vdW-DF-cx run on calcium tin oxide (P21/c, #14), neutral Sn self-interstitial, relative to the pure elements, supercell of 40 atoms (remark: doubtful: it includes the strain energy of another functional's geometry) finished: formation energy = 5.21 eV
vdW-DF-cx run on CaLa3Pt2 (110) (Pmc21, #26), film thickness 13.0 Å (remark: doubtful: it includes the strain energy of another functional's geometry) finished: surface energy = 1.19 J/m2